We ran r2SCAN on Al substituting for Hf at the (101) twin boundary in monoclinic HfO2 (most stable site, charge -1, one solute atom per 0.82 nm²) (remark: no finite-size charge correction) and found that its distance between the aluminum solute and its closest oxygen neighbor is 1.85 Å, its QTAIM charge of the Al solute is 2.59 e and its Voronoi volume VV of solute Al is 8.4 Å3.